r2SCAN+rVV10 shifted to the HSE06 gap predicts that C<sub>14</sub>H<sub>19</sub>BrO<sub>4</sub> (P2<sub>1</sub>) has a n(0) of 1.64, a high-frequency dielectric constant of 2.67, a refractive index n (λ = 589 nm) of 1.65, a double refraction at long wavelengths of 0.055, a birefringence (λ = 589 nm) of 0.058 and a constringence of 64.

r2SCAN shifted to the HSE06 gap + SOC predicts that Bi<sub>3</sub>LiS<sub>5</sub> (C2/m) has a n(0) of 3.62, a high-frequency dielectric constant of 13.1, a refractive index n (λ = 589 nm) of 4.42, a double refraction at long wavelengths of 0.325, a birefringence (λ = 589 nm) of 0.904 and a threshold energy for direct absorption of 1 per micrometer of 1.09 eV.

r2SCAN+U shifted to the HSE06 gap predicts that Cu<sub>3</sub>Fe<sub>4</sub>LaO<sub>12</sub> (Im-3) has a n(0) of 2.76, a high-frequency dielectric constant of 7.63, a refractive index n (λ = 589 nm) of 3.63, a threshold energy for direct absorption of 1 per micrometer of 2.14 eV, a calculated E<sub>onset</sub> − E<sub>g</sub> of 0.01 eV and a threshold energy for direct absorption of 10 per micrometer of 2.28 eV.

r2SCAN+U shifted to the HSE06 gap predicts that BaO<sub>18</sub>V<sub>13</sub> (P-1) has a n(0) of 2.79, a high-frequency dielectric constant of 7.76, a refractive index n (λ = 589 nm) of 2.08, a double refraction at long wavelengths of 0.886, a birefringence (λ = 589 nm) of 0.050 and a threshold energy for direct absorption of 1 per micrometer of 1.45 eV.

r2SCAN shifted to the HSE06 gap gives SrAg2RuF8 (P2/m) a n(0) of 1.78, a high-frequency dielectric constant of 3.18, a refractive index n (λ = 589 nm) of 1.99, a double refraction at long wavelengths of 0.204, a birefringence (λ = 589 nm) of 0.476 and a threshold energy for direct absorption of 1 per micrometer of 2.30 eV.

r2SCAN+U shifted to the HSE06 gap predicts that FeLuO<sub>3</sub> orthoferrite has a n(0) of 2.20, a high-frequency dielectric constant of 4.85, a refractive index n (λ = 589 nm) of 2.28, a double refraction at long wavelengths of 0.053, a birefringence (λ = 589 nm) of 0.062 and a constringence of 19.

r2SCAN+rVV10 shifted to the HSE06 gap predicts that hexagonal GeSb4Te7 (P-3m1) has a n(0) of 6.33, a high-frequency dielectric constant of 40.1, a refractive index n (λ = 589 nm) of 5.00, a double refraction at long wavelengths of 0.568, a birefringence (λ = 589 nm) of 1.103 and a threshold energy for direct absorption of 1 per micrometer of 0.60 eV.

r2SCAN shifted to the HSE06 gap gives AsNpO<sub>5</sub> (C2/c) a n(0) of 1.88, a high-frequency dielectric constant of 3.54, a refractive index n (λ = 589 nm) of 1.93, a double refraction at long wavelengths of 0.165, a birefringence (λ = 589 nm) of 0.181 and a constringence of 27.

r2SCAN+rVV10 shifted to the HSE06 gap predicts that AcI<sub>2</sub>LiO (P4/nmm) has a n(0) of 2.05, a high-frequency dielectric constant of 4.19, a refractive index n (λ = 589 nm) of 2.10, a double refraction at long wavelengths of 0.030, a birefringence (λ = 589 nm) of 0.031 and a constringence of 27.

r2SCAN+U+rVV10 shifted to the HSE06 gap gives MnHCl3 (P-1) a n(0) of 1.76, a high-frequency dielectric constant of 3.11, a refractive index n (λ = 589 nm) of 1.79, a double refraction at long wavelengths of 0.141, a birefringence (λ = 589 nm) of 0.151 and a constringence of 42.

r2SCAN+U shifted to the HSE06 gap gives FeLa<sub>4</sub>O<sub>8</sub> (Cmmm) a n(0) of 2.21, a high-frequency dielectric constant of 4.88, a refractive index n (λ = 589 nm) of 2.29, a double refraction at long wavelengths of 0.031, a birefringence (λ = 589 nm) of 0.048 and a constringence of 18.

r2SCAN+rVV10 shifted to the HSE06 gap gives C<sub>10</sub>H<sub>10</sub>N<sub>4</sub>NiS<sub>4</sub> (C2/c) a n(0) of 2.16, a high-frequency dielectric constant of 4.65, a refractive index n (λ = 589 nm) of 1.25, a double refraction at long wavelengths of 1.041, a birefringence (λ = 589 nm) of 2.250 and a threshold energy for direct absorption of 1 per micrometer of 1.77 eV.

r2SCAN shifted to the HSE06 gap predicts that Li<sub>5</sub>N<sub>3</sub>Si (C2/c) has a n(0) of 2.02, a high-frequency dielectric constant of 4.07, a refractive index n (λ = 589 nm) of 2.07, a double refraction at long wavelengths of 0.017, a birefringence (λ = 589 nm) of 0.022 and a constringence of 27.

r2SCAN shifted to the HSE06 gap + SOC predicts that cubic pyrochlore Bi<sub>2</sub>O<sub>7</sub>Ti<sub>2</sub> has a n(0) of 2.65, a high-frequency dielectric constant of 7.00, a refractive index n (λ = 589 nm) of 2.83, a constringence of 12, a threshold energy for direct absorption of 1 per micrometer of 3.52 eV and a calculated E<sub>onset</sub> − E<sub>g</sub> of 0.04 eV.

r2SCAN shifted to the HSE06 gap gives AtCl<sub>4</sub>Li<sub>5</sub> (P3m1) a n(0) of 1.70, a high-frequency dielectric constant of 2.88, a refractive index n (λ = 589 nm) of 1.73, a double refraction at long wavelengths of 0.004, a birefringence (λ = 589 nm) of 0.003 and a constringence of 32.

r2SCAN shifted to the HSE06 gap gives Mg<sub>2</sub>MnSe<sub>4</sub>Sr (Cmcm) a n(0) of 2.40, a high-frequency dielectric constant of 5.75, a refractive index n (λ = 589 nm) of 2.55, a double refraction at long wavelengths of 0.017, a birefringence (λ = 589 nm) of 0.023 and a constringence of 12.

r2SCAN+rVV10 shifted to the HSE06 gap predicts that Au<sub>3</sub>Ce<sub>3</sub>Sb<sub>4</sub> (I-43d) has a n(0) of 4.40, a high-frequency dielectric constant of 19.3, a refractive index n (λ = 589 nm) of 5.65, a threshold energy for direct absorption of 1 per micrometer of 1.16 eV, a calculated E<sub>onset</sub> − E<sub>g</sub> of 0.26 eV and a threshold energy for direct absorption of 10 per micrometer of 1.65 eV.

r2SCAN+rVV10 shifted to the HSE06 gap predicts that Li<sub>3</sub>PuSc<sub>2</sub>Te<sub>6</sub> (C2/m) has a n(0) of 2.94, a high-frequency dielectric constant of 8.64, a refractive index n (λ = 589 nm) of 3.68, a double refraction at long wavelengths of 0.262, a birefringence (λ = 589 nm) of 0.807 and a threshold energy for direct absorption of 1 per micrometer of 1.60 eV.

r2SCAN shifted to the HSE06 gap gives AlCr<sub>2</sub>S<sub>6</sub>V (R3) a n(0) of 3.04, a high-frequency dielectric constant of 9.24, a refractive index n (λ = 589 nm) of 3.36, a double refraction at long wavelengths of 0.096, a birefringence (λ = 589 nm) of 0.358 and a threshold energy for direct absorption of 1 per micrometer of 1.77 eV.

r2SCAN shifted to the HSE06 gap + SOC gives K2TlSbCl6 (R3) a n(0) of 1.91, a high-frequency dielectric constant of 3.64, a refractive index n (λ = 589 nm) of 2.01, a double refraction at long wavelengths of 0.027, a birefringence (λ = 589 nm) of 0.033 and a constringence of 11.

r2SCAN+rVV10 shifted to the HSE06 gap gives Br<sub>8</sub>Mg<sub>3</sub>Rb<sub>2</sub> (C2/m) a n(0) of 1.71, a high-frequency dielectric constant of 2.93, a refractive index n (λ = 589 nm) of 1.74, a double refraction at long wavelengths of 0.004, a birefringence (λ = 589 nm) of 0.004 and a constringence of 38.

r2SCAN shifted to the HSE06 gap gives DyHoNa<sub>2</sub>S<sub>4</sub> (P2/m) a n(0) of 2.22, a high-frequency dielectric constant of 4.92, a refractive index n (λ = 589 nm) of 2.32, a double refraction at long wavelengths of 0.115, a birefringence (λ = 589 nm) of 0.142 and a constringence of 16.

r2SCAN+rVV10 shifted to the HSE06 gap gives AuBr<sub>2</sub>HRb<sub>4</sub> (P2/m) a n(0) of 1.73, a high-frequency dielectric constant of 2.99, a refractive index n (λ = 589 nm) of 1.79, a double refraction at long wavelengths of 0.011, a birefringence (λ = 589 nm) of 0.019 and a constringence of 16.

r2SCAN+rVV10 shifted to the HSE06 gap gives SrAs2 (P21/c) a n(0) of 3.18, a high-frequency dielectric constant of 10.1, a refractive index n (λ = 589 nm) of 3.71, a double refraction at long wavelengths of 0.515, a birefringence (λ = 589 nm) of 0.635 and a threshold energy for direct absorption of 1 per micrometer of 1.46 eV.

r2SCAN shifted to the HSE06 gap predicts that Cs<sub>2</sub>Cu(SeO<sub>4</sub>)<sub>2</sub>·4H<sub>2</sub>O (P2<sub>1</sub>/c) has a n(0) of 1.54, a high-frequency dielectric constant of 2.38, a refractive index n (λ = 589 nm) of 1.55, a double refraction at long wavelengths of 0.021, a birefringence (λ = 589 nm) of 0.022 and a constringence of 73.

r2SCAN shifted to the HSE06 gap predicts that RhSSn (P2<sub>1</sub>/c) has a n(0) of 4.53, a high-frequency dielectric constant of 20.5, a refractive index n (λ = 589 nm) of 4.48, a double refraction at long wavelengths of 0.283, a birefringence (λ = 589 nm) of 1.264 and a threshold energy for direct absorption of 1 per micrometer of 0.93 eV.

r2SCAN+rVV10 shifted to the HSE06 gap predicts that Eu2HI2F (P-4m2) has a n(0) of 2.03, a high-frequency dielectric constant of 4.11, a refractive index n (λ = 589 nm) of 2.11, a double refraction at long wavelengths of 0.044, a birefringence (λ = 589 nm) of 0.045 and a constringence of 15.

r2SCAN+U shifted to the HSE06 gap gives RbNiCrF6 (P312) a n(0) of 1.45, a high-frequency dielectric constant of 2.09, a refractive index n (λ = 589 nm) of 1.46, a double refraction at long wavelengths of 0.019, a birefringence (λ = 589 nm) of 0.020 and a constringence of 72.

r2SCAN shifted to the HSE06 gap predicts that Ge<sub>2</sub>K<sub>3</sub>O<sub>7</sub>Sc (P6<sub>3</sub>/mmc) has a n(0) of 1.68, a high-frequency dielectric constant of 2.81, a refractive index n (λ = 589 nm) of 1.70, a double refraction at long wavelengths of 0.004, a birefringence (λ = 589 nm) of 0.005 and a constringence of 44.

r2SCAN+rVV10 shifted to the HSE06 gap gives C<sub>6</sub>H<sub>18</sub>Cl<sub>2</sub>CoN<sub>18</sub>O<sub>4</sub> (P1) a n(0) of 1.66, a high-frequency dielectric constant of 2.76, a refractive index n (λ = 589 nm) of 1.68, a double refraction at long wavelengths of 0.056, a birefringence (λ = 589 nm) of 0.059 and a constringence of 60.

r2SCAN+rVV10 shifted to the HSE06 gap gives C<sub>16</sub>H<sub>22</sub>N<sub>8</sub>NiO<sub>10</sub> (P-1) a n(0) of 1.73, a high-frequency dielectric constant of 2.99, a refractive index n (λ = 589 nm) of 1.77, a double refraction at long wavelengths of 0.406, a birefringence (λ = 589 nm) of 0.460 and a constringence of 25.

r2SCAN shifted to the HSE06 gap predicts that GaKO<sub>6</sub>Ti<sub>2</sub> (C2/c) has a n(0) of 1.84, a high-frequency dielectric constant of 3.37, a refractive index n (λ = 589 nm) of 1.88, a double refraction at long wavelengths of 0.059, a birefringence (λ = 589 nm) of 0.064 and a constringence of 30.